Calculated properties

| Crystal | Space group | System | Theory | Remark | Result |
|---|---|---|---|---|---|
| D019 Ni3In | - | - | r²SCAN | - | density of states within about 0.2 eV of the Fermi level 0.845 states/eV per atom; spin polarisation near the Fermi level -62.35 %; largest spin moment on one atom 0.300 μB |
| Ag-Al compound Ag3Al5 | #47 | - | optB88-vdW | - | density of states within about 0.2 eV of the Fermi level 0.352 states/eV per atom |
| copper (Cu) | - | - | MS2 | - | density of states within about 0.2 eV of the Fermi level 0.299 states/eV per atom; mean Fermi velocity 10.90 10⁵ m/s |
| Lu3PdNi2 | P4/mmm | - | r2SCAN+rVV10 | - | density of states within about 0.2 eV of the Fermi level 0.564 states/eV per atom |
| Sn3Te (tin telluride) | #123 | - | GGA-PBEsol | doubtful | density of states within about 0.2 eV of the Fermi level 0.497 states/eV per atom; mean Fermi velocity 7.698 10⁵ m/s |
| Rb2NbBr2I4 | #12 | +1.5% uniaxial strain along [100], other dimensions held | vdW-DF3-opt1 | - | density of states within about 0.2 eV of the Fermi level 1.119 states/eV per atom |
| Cr-Co compound CrCo5 | #65 | - | rev-vdW-DF2+SOC | doubtful | density of states within about 0.2 eV of the Fermi level 1.399 states/eV per atom; largest spin moment on one atom 1.457 μB; largest orbital moment on one atom, in size 0.047 μB |
| Zr2PbP (zirconium lead phosphide) | #194 | -1.5% biaxial strain in the (10-10) plane, other dimensions held | r²SCAN | doubtful: the average over energy may be far from the value at the Fermi level itself, and can even change the other way | density of states within about 0.2 eV of the Fermi level 0.707 states/eV per atom |
| Li2BaCd2Ge2 (lithium barium cadmium germanide) | #166 | - | r²SCAN | - | density of states within about 0.2 eV of the Fermi level 0.219 states/eV per atom |
| antimony phosphide (SbP) | #12 | at 0.5 GPa | HSE | - | density of states within about 0.2 eV of the Fermi level 0.168 states/eV per atom; mean Fermi velocity 14.15 10⁵ m/s |
| CrC2 (chromium carbide) | #191 | - | PBEsol+SOC | not the ground state | density of states within about 0.2 eV of the Fermi level 0.653 states/eV per atom; largest spin moment on one atom 1.996 μB; largest orbital moment on one atom, in size 0.004 μB |
| ZrHfMoN3 (zirconium hafnium molybdenum nitride) | #107 | - | SCAN | - | density of states within about 0.2 eV of the Fermi level 0.445 states/eV per atom |
| Pt-Pd-Cu compound Pt2Pd3Cu | #123 | - | WC | - | density of states within about 0.2 eV of the Fermi level 1.554 states/eV per atom |
| NbMn2Te6 (niobium manganese telluride) | #12 | -0.8% biaxial strain in the (010) plane | HSE | - | density of states within about 0.2 eV of the Fermi level 0.451 states/eV per atom; spin polarisation near the Fermi level 30.64 %; largest spin moment on one atom 3.927 μB |
| Ti2Nb3Ru5 | P4/mmm | at 2.5 GPa | r2SCAN+SOC | - | density of states within about 0.2 eV of the Fermi level 0.867 states/eV per atom |
| NbCo2Cu3Al2 | P3m1 | on the lattice of NbIr2Cu3Al2 | TM | - | density of states within about 0.2 eV of the Fermi level 0.812 states/eV per atom |